Computed values

crystal & symmetry & case & functional & bulk modulus [GPa] \\
\hline
TaWSSe$_{3}$ & P-3m1, trigonal & pressure: 8 GPa & r2SCAN+D3(BJ) & 103 \\
Ta2SiSeTe & P3m1 & - & rev-vdW-DF2 & 54 \\
TaV$_{4}$Mo & Cmmm, orthorhombic & - & DFT-PBEsol & 210 \\
Sc$_{4}$GaC$_{2}$Bi & P-6m2, hexagonal & keeping the Sc$_{4}$GaC$_{2}$Sb lattice & PET-OMat-S (machine-learned potential) & 96 \\
MnCu$_{2}$Ga & Fm-3m, cubic & starting from the Fm-3m structure & DFT-PBEsol & 139 \\
Cs$_{2}$YbBrCl$_{3}$ & Cmme, orthorhombic & - & MACE-MPA-0 (machine-learned potential) & 15 \\
HgTa2O6 & P42/mnm & - & MACE-MPA-0 (machine-learned potential) & 178 \\
K$_{3}$Rb$_{3}$H$_{4}$Br$_{2}$ & C2, monoclinic & - & DFT-PBEsol & 13 \\
Sn$_{2}$LaTaO$_{6}$ & R-3, rhombohedral & - & DFT-HSE06 & 64 \\
RbIn$_{2}$GaI$_{4}$ & P2/m, monoclinic & - & PET-OMat-S (machine-learned potential) & 13 \\
Ba$_{6}$TiO$_{8}$ & Fm-3m, cubic & - & SevenNet-l3i5 (machine-learned potential) & 72 \\
CdZn7S7Se & P3m1 & - & Stillinger-Weber (force field) & 81 \\
YTaN$_{2}$O & Ima2, orthorhombic & - & MACE-MPA-0 (machine-learned potential) & 188 \\
AgAu$_{3}$Al$_{4}$O$_{8}$ & R-3m, rhombohedral & - & BLYP+D3(BJ) & 165 \\
CSe$_{2}$ (carbon diselenide) & P4$_{2}$/mnm, tetragonal & pressure: 0.5 GPa & rVV10 & 11 \\
Nb$_{2}$PtNiCu$_{2}$Al$_{2}$ & P-4m2, tetragonal & - & DFT-r2SCAN & 187 \\